Crystal  Space group  Method  Result
Zr<sub>6</sub>NiGa<sub>2</sub>  No. 189  HSE12  near-Fermi-level density of states (DOS, window half-width ≈ 0.4 eV) 0.744 states/eV per atom; highest Gamma-point phonon wavenumber of the calculated cell 226.1 cm-1
BaAg2SiSe4  I-42m  DFT (PBEsol)  V/N 25.2 Å³ per atom